Computed values

ordered CsPbICl1.5Br0.5 [Amm2, #38] by BEEF-vdW (remark: doubtful: the cell and its end members may not have kept one structure) -> excess enthalpy over a mechanical mixture of Amm2 Cs2Pb2Cl5Br and Amm2 Cs2Pb2I5Br 5.979 meV per atom
ordered CsPbI1.5ClBr0.5 [Amm2, #38] by B3LYP (remark: doubtful: it includes the strain energy of another functional's geometry) -> excess enthalpy over a mechanical mixture of Amm2 Cs2Pb2Cl5Br and Amm2 Cs2Pb2I5Br 7.829 meV per atom
ordered CsPbI2Cl0.5Br0.5 [Amm2, #38] by BEEF-vdW (remark: doubtful: the cell and its end members may not have kept one structure) -> excess enthalpy over a mechanical mixture of Amm2 Cs2Pb2Cl5Br and Amm2 Cs2Pb2I5Br 6.246 meV per atom